First-principles data

Q: What does DFT-r2SCAN give for WNiP [P-62m]?
A: The σ_abs/V for a small spherical nanoparticle in water at λ = 400–700 nm is 11 μm²/μm³ and the σ_abs/V for a small spherical nanoparticle in water at λ = 700–1350 nm is 4.4 μm²/μm³.

Task: estimate the DFT-r2SCAN result for tetragonal BaIrPtGe2 [I-4m2, no. 119].
Answer: elastic constant C11 164 GPa, elastic constant C12 64.4 GPa, elastic constant C13 52.7 GPa, elastic constant C33 82.5 GPa, elastic constant C44 37.1 GPa and elastic constant C66 75.3 GPa

Task: estimate the r2SCAN+rVV10 result for monoclinic SrAsS3 [P2_1/c, no. 14].
Answer: convex hull distance ΔE_hull 0.0 meV per atom, cohesion energy 3.96 eV atom⁻¹ and crystallographic density D_x 3.45 g cm⁻³

Task: estimate the r2SCAN+rVV10 result for CsAgZnCl5 [C2/c].
Answer: c-axis hole effective mass 0.45 m₀ and hole effective mass along b 33 m₀

Q: What does r2SCAN+rVV10 give for triclinic NaHfCl14 [P1, no. 1]?
A: The total magnetic moment per atom is 0.1 μB/atom.

Q: What does DFT-r2SCAN give for cubic Y4Rh7Si6 [Im-3m, no. 229]?
A: The electric field gradient (EFG) V_zz at yttrium nuclei is 12.6 ×10²¹ V/m², the η of the EFG at Y is 0.00, the electric field gradient (EFG) V_zz at silicon nuclei is 2.20 ×10²¹ V/m² and the η of the EFG at Si is 0.00.

Task: estimate the r2SCAN+rVV10 result for C4H14Cl2NO8Sm [P21].
Answer: N 2p orbital occupancy per atom 3.9, occupied N 2p band centre relative to the VBM -7.03 eV, H 1s orbital occupancy per atom 0.5, occupied H 1s band centre relative to the VBM -5.92 eV, Sm 5d orbital occupancy per atom 1.1 and occupied Sm 5d band centre relative to the VBM -3.81 eV

Q: What does r2SCAN+U give for monoclinic SrLaMnSbO6 [Pc, no. 7]?
A: The average spin moment m_s per Mn site including the moments it induces is 5 μB.

Task: estimate the r2SCAN+rVV10 result for monoclinic Cs2Bi2SnS6 [C2/m, no. 12].
Answer: conduction-band density-of-states effective mass 1.4 m₀, 300 K effective density of conduction-band states N_C 4.2e+19 cm⁻³, energy separation between the two lowest conduction bands 1.18 eV, hole effective mass m_p* 0.85 m₀, m*_DOS,h 3.2 m₀ and effective density of states in the valence band at 300 K 1.5e+20 cm⁻³

Task: estimate the r2SCAN+U result for CrF3 [Pnma].
Answer: critical temperature for antiferromagnetic order 32 K, mean-field transition temperature T_MF 43 K, Weiss constant θ -37 K, bandwidth of the spin-wave dispersion 7.8 meV and maximum spin wave speed c_max 2.6 km/s
Experiment gives CrF3 (R-3c) a Curie-Weiss temperature of -124 K. Experiment gives CrF3 (VF3 type, R-3c) a Néel temperature of 69.8 K (canted antiferromagnet).

Task: estimate the r2SCAN+rVV10 result for trigonal RbNaNpCl6 [P-31c, no. 163].
Answer: μ_0M_s 0.12 T

Q: What does r2SCAN+rVV10 give for monoclinic Ba2YTe3 [C2/m, no. 12]?
A: The formation energy is -1.9 eV atom⁻¹.